Q: What does r2SCAN+rVV10//rev-vdW-DF2 give for HCO adsorbed on the Si-terminated C54 TiSi2(111) surface (remark: the same calculation in rev-vdW-DF2 missed its lab check; some starts fell apart, so it may be short-lived)?
A: The formation energy relative to CH4(g), H2O(g) and H2(g) is 1.52 eV.

Q: What does LAK ΔSCF on r2SCAN geometries give for an O atom (neighbours Ga at 1.86 Å (which has 4 O), Zn at 1.91 Å (4 O), Zn at 1.93 Å (4 O); 2.41 Å from the defect) at interstitial H (charge -1; as H on metal; nearest metals Zn at 1.6 Å, Zn at 1.6 Å, Zn at 2.6 Å, Zn at 2.8 Å and Zn at 3.5 Å) in amorphous Ga-Zn-O with Ga:Zn = 1:2 (remark: not checked against measurements; a learned potential made the glass; usually not the lowest form at this charge; includes a lasting rearrangement of the glass; without the cell's charged background, about 0.2 eV higher per unit of positive charge)?
A: The O 1s XPS binding energy shift vs. the mean over O atoms in the defect-free film is -0.15 eV.

Task: estimate the DFT-r2SCAN result for interstitial hydrogen in amorphous indium gallium zinc oxide (In:Ga:Zn = 2:1:3) (charge +1, H bonded to an O whose Zn neighbours lie at 2.02, 2.07, 2.22 Å, next O at 2.06 Å from the H) (remark: a learned potential made the glass; this method's wavenumbers just missed their lab check).
Answer: O-H stretching mode frequency (harmonic) 3624 cm^-1, O-H bond length 0.972 Å and Bader charge of the hydrogen atom 0.58 e

Task: estimate the optB88-vdW//r2SCAN+rVV10 result for the reaction O-H* + MoCl5 → O-MoCl4* + HCl at a full inhibitor layer of benzenethiol (bound by PhSH + OH* → C6H5S* + H2O; 2.7 per nm²) on OH-terminated amorphous Al2O3 (7.2 OH nm⁻²) (1.11 nm² supercell) (remark: not checked against measurements; from a constrained structure, not a true saddle; one patch of a glass that a learned potential made; the slab has a lower form).
Answer: transition-state energy relative to the separated reactants -0.08 eV, energy barrier with respect to the adsorbed state 1.71 eV and ΔETS = ETS(with inhibitor) − ETS(without inhibitor), best site on each surface 1.15 eV

Task: estimate the r2SCAN with HSE06 band edges result for substitutional iridium on the yttrium site (IrY) in cubic Y2O3 (lattice site of multiplicity 8 and Wyckoff letter a, bonded to 6 O, bond lengths averaging 2.28 Å).
Answer: highest stable charge state 3 e and lowest stable charge state -2 e

Task: estimate the ωB97X-D3(BJ) result for the gas-phase addition WO2Cl2 + H2O → WO(OH)2Cl2.
Answer: ΔSr(T = 298 K, P = 1 bar) -145.6 J/(mol K) and vibrational zero-point term in ΔrH 7.0 kJ/mol

Task: estimate the r2SCAN-D4/SMD//B3LYP-D4 with no outer waters result for the aqueous conversion of [HfCl(H2O)7]³⁺ (dodecahedral, singlet) to [HfCl(H2O)8]³⁺ (capped square antiprismatic, singlet) (water in the balanced reaction taken as liquid) (remark: not checked against measurements).
Answer: standard Gibbs energy change (ΔG°, 25 °C) 25.9 kJ/mol

Q: What does ωB97X-D3(BJ) give for gaseous GaClI2⁺ (doublet, cation of: chlorodiiodogallium)?
A: The Hirshfeld charge on Ga is 0.53 e, the Hirshfeld charge on Cl is -0.04 e, the Hirshfeld charge q(I) per atom is 0.26 e, the Hirshfeld spin density on Ga is 0.01, the Hirshfeld spin density on Cl is 0.00 and the Hirshfeld atomic spin population of each I is 0.50.